Simulation summary

## Sr2RhGa [R3m]
r²SCAN+rVV10 results
mean Bader basin volume (Sr): 36.3 Å³
mean Bader basin volume (Rh): 33.5 Å³
mean Bader basin volume (Ga): 23.5 Å³

## orthorhombic Zr4MnGa3 [Pmm2]
r2SCAN results
mean Bader basin volume (Zr): 16.8 Å³
mean Bader basin volume (Mn): 20.6 Å³
mean Bader basin volume (Ga): 22.0 Å³

## BaGe2O2N2 [Pbcn]
r2SCAN results
mean Bader basin volume (Ba): 24.1 Å³
mean Bader basin volume (Ge): 8.4 Å³
mean Bader basin volume (O): 16.1 Å³
mean Bader basin volume (N): 14.8 Å³

## orthorhombic La4Ni3Sn [Pmm2]
r2SCAN results
mean Bader basin volume (La): 25.6 Å³
mean Bader basin volume (Ni): 21.9 Å³
mean Bader basin volume (Sn): 32.8 Å³

## hexagonal Sc3MnIn3Ge2 [P-62m]
r2SCAN results
mean Bader basin volume (Sc): 12.8 Å³
mean Bader basin volume (Mn): 17.4 Å³
mean Bader basin volume (In): 23.5 Å³
mean Bader basin volume (Ge): 27.4 Å³

## Mg2V4O9 [C2/c]
r²SCAN+U results
mean Bader basin volume (Mg): 4.5 Å³
mean Bader basin volume (V): 7.4 Å³
mean Bader basin volume (O): 12.3 Å³

## orthorhombic Cs2WSe4 [Pnma]
r²SCAN+rVV10 results
mean Bader basin volume (Cs): 38.1 Å³
mean Bader basin volume (W): 17.3 Å³
mean Bader basin volume (Se): 39.8 Å³

## trigonal Ca3ScAl8 [P3m1]
r2SCAN results
mean Bader basin volume (Ca): 14.2 Å³
mean Bader basin volume (Sc): 14.1 Å³
mean Bader basin volume (Al): 23.4 Å³

## tetragonal Nb2VIr [P4_2/mmc]
r2SCAN results
mean Bader basin volume (Nb): 14.3 Å³
mean Bader basin volume (V): 11.7 Å³
mean Bader basin volume (Ir): 23.6 Å³

## tetragonal CuRu2O6 [P4_2/mnm]
r²SCAN+U results
mean Bader basin volume (Cu): 8.5 Å³
mean Bader basin volume (Ru): 9.8 Å³
mean Bader basin volume (O): 10.8 Å³

## tetragonal NdNi2Sn2 [P4/nmm]
r2SCAN results
mean Bader basin volume (Nd): 20.6 Å³
mean Bader basin volume (Ni): 16.5 Å³
mean Bader basin volume (Sn): 22.5 Å³

## tetragonal perovskite CsPbIBr2 [P4/mbm]
r²SCAN+rVV10 results
mean Bader basin volume (Cs): 42.5 Å³
mean Bader basin volume (Pb): 25.0 Å³
mean Bader basin volume (I): 54.4 Å³
mean Bader basin volume (Br): 42.6 Å³

## tetragonal PdPt9Cu2 [P4/mmm]
r2SCAN results
mean Bader basin volume (Pd): 13.5 Å³
mean Bader basin volume (Pt): 15.9 Å³
mean Bader basin volume (Cu): 9.8 Å³

## tetragonal Ba4GeAs4 [P4_2/nmc]
r²SCAN+rVV10 results
mean Bader basin volume (Ba): 29.9 Å³
mean Bader basin volume (Ge): 17.4 Å³
mean Bader basin volume (As): 41.0 Å³

## tetragonal CaCu2Sb2 [I4/mmm]
r2SCAN results
mean Bader basin volume (Ca): 15.4 Å³
mean Bader basin volume (Cu): 16.1 Å³
mean Bader basin volume (Sb): 31.2 Å³

## monoclinic Ba2Ni2Sb2N [C2/m]
r2SCAN results
mean Bader basin volume (Ba): 27.5 Å³
mean Bader basin volume (Ni): 15.9 Å³
mean Bader basin volume (Sb): 34.0 Å³
mean Bader basin volume (N): 14.1 Å³